r2SCAN+D3 predicts that arsenic(V) chloride in P1, no. 1 has a formation energy of -0.61 eV/atom. r2SCAN+U gives iron molybdenum oxide (Fe₂MoO₆) in P4₂/mnm, no. 136 a largest atomic moment of 3.97 μB, a magnetisation of 0.00 T and a lead of parallel spins over the best other order of -100 meV per magnetic atom. r²SCAN gives lithium chromium fluoride (LiCr₂F₆) in C2/c, no. 15 a computed least direct gap of 0.47 eV. r2SCAN+D4 predicts that H3 O2 P1 in Cmc2₁, no. 36 has a volume of 13.5 Å³/atom. r²SCAN gives As2 Mn4 S1 in Pmmn, no. 59 a volume of 20.7 Å³/atom. HSEsol gives cotunnite-type plumbous bromide a net magnetic moment of 0.00 μB/atom. r²SCAN gives cesium scandium fluoride (Cs₂ScF₅) in P4/mmm, no. 123 a computed band gap of 7.22 eV. r2SCAN+rVV10, harmonic predicts that cesium hexaiodotellurate(IV) in Fm3̄m, no. 225 has a lowest optical phonon at Γ (negative if imaginary) by r2SCAN of 16 cm⁻¹, a highest phonon at Γ without the LO shift by r2SCAN of 160 cm⁻¹, a lowest phonon among the waves that double the cell (negative if imaginary) by r2SCAN of 17 cm⁻¹, a most imaginary phonon (negative, or 0 if there is none) by r2SCAN of 0 cm⁻¹, a top of the phonon spectrum by r2SCAN of 180 cm⁻¹ and a mean phonon frequency by r2SCAN of 66 cm⁻¹.